Simulation summary

Sn8Se5S3 (space group Cm) was studied in DFT-r2SCAN (remark: doubtful: it includes the strain energy of another functional's geometry), where its E_mix (ref. SnS and SnSe, both Pnma) equals 3.992 meV atom⁻¹. monoclinic Sn8Se3S5 (space group Cm) was studied in DFT-HSE06 (remark: doubtful: it includes the strain energy of another functional's geometry), where its E_mix (ref. SnS and SnSe, both Pnma) equals 3.711 meV atom⁻¹.